Calculated properties

Task: estimate the PBEsol result for MgZnO2 [P-4m2] (+1% uniaxial deformation along [001]).
Answer: cell volume per atom 11.8 Å3/atom

Task: estimate the r2SCAN result for Hf2CS [R-3m].
Answer: cell volume per atom 15.1 Å3/atom